DFT results

ordered InP0.5Sb0.5 (space group R3m, #160) by r²SCAN (remark: doubtful: it includes the strain energy of another functional's geometry) → formation energy -0.26 eV per atom
Pt3PdGe4 (space group Pm) by r²SCAN → formation energy -0.48 eV per atom
zinc-blende ZnSe (space group F-43m) by PBE+D3(BJ) → formation energy -0.66 eV per atom [experiment: formation enthalpy = -170.3 kJ/mol]
HfTiSr2O6 (space group P4/mmm, #123) by GGA-PBE (remark: doubtful: it includes the strain energy of another functional's geometry) → formation energy -3.18 eV per atom
YAgO3 (space group P63cm) by GGA-PBE → formation energy -1.80 eV per atom
WNb4Ta3C4 (space group P3m1, #156) by GGA-PBEsol → formation energy -0.55 eV per atom
InBeN (space group Cmce) by GGA-PBEsol → formation energy -0.41 eV per atom
RuCo2 (space group I4/mcm) by MACE-MPA-0 (machine-learned potential) → formation energy 0.53 eV per atom
AlLiBr4 (space group P-4m2, #115) by PBE+D3 → formation energy -1.19 eV per atom
ordered InSe0.75S0.25 (space group P3m1, #156) by SevenNet-0+D3(BJ) (machine-learned potential) → formation energy -0.52 eV per atom
Cd6S5Se (space group Cm, #8) by RPBE → formation energy -0.66 eV per atom
L12 Pt3Pd by GGA-PBE → formation energy -0.03 eV per atom
FeCoNi2B4 (space group Pm) by RPBE (remark: doubtful: it includes the strain energy of another functional's geometry) → formation energy -0.29 eV per atom
ordered ZrS1.5Se0.5 (space group P3m1, #156) by PBE+D3(BJ) → formation energy -1.57 eV per atom
LiFeF4 (space group Cmmm) by GGA-PBE (remark: not the ground state) → formation energy -2.42 eV per atom
Al8Co4Tb (space group I4/mmm, #139) by GGA-PBE → formation energy -0.51 eV per atom
Ni4FeMn3 (space group P4/mmm, #123) by GGA-PBEsol → formation energy 0.05 eV per atom
InTiLa2O6 (space group R-3, #148) by SevenNet-l3i5 (machine-learned potential) → formation energy -2.82 eV per atom
WS3 (space group P4/nmm, #129) by GGA-PBEsol → formation energy -0.08 eV per atom
MoWSe3Te (space group P3m1, #156) by SCAN (remark: doubtful: it includes the strain energy of another functional's geometry) → formation energy -0.45 eV per atom
Hf2ZnMgO6 (space group R3, #146) by GGA-PBE (remark: doubtful: it includes the strain energy of another functional's geometry) → formation energy -2.88 eV per atom
NiPdGe2 (space group Pmn21, #31) by SCAN (remark: doubtful: it includes the strain energy of another functional's geometry) → formation energy -0.40 eV per atom
MoN (space group I4/mmm, #139) by optB88-vdW (remark: doubtful: it includes the strain energy of another functional's geometry) → formation energy -0.53 eV per atom [experiment: MoN (phase not stated): formation enthalpy = -17 kcal/mol]
ordered Ga0.5Al0.5P (space group P3m1, #156), ordered, space group P3m1, 25% unlike pairs by GGA-PBE → formation energy -0.52 eV per atom
Ni2Pt2IrSi4 (space group P3m1, #156) by RPBE → formation energy -0.32 eV per atom
MoZr3N2 (space group Imm2, #44) by GGA-PBEsol (remark: doubtful: it includes the strain energy of another functional's geometry) → formation energy -1.15 eV per atom
Zr2SrBaO6 (space group P4/mmm, #123) by SCAN (remark: doubtful: it includes the strain energy of another functional's geometry) → formation energy -3.66 eV per atom
AgInCu (space group I4mm, #107) by rev-vdW-DF2 → formation energy 0.05 eV per atom
Al7N4P3 (space group R3m, #160) by GGA-PBEsol → formation energy -0.78 eV per atom
GeO2 (space group I-4m2, #119) by MACE-MPA-0 (machine-learned potential) → formation energy -1.79 eV per atom [experiment: GeO2 (phase not stated): formation enthalpy = -128.1 kcal/mol, or -1.852 eV/atom (298 K, apparently amorphous form, combustion calorimetry)]
Al5Sn2 (space group I4/mmm, #139) by GGA-PBE → formation energy 0.17 eV per atom
PtCo3Si4 (space group Pm) by PET-OMat-S (machine-learned potential) → formation energy -0.56 eV per atom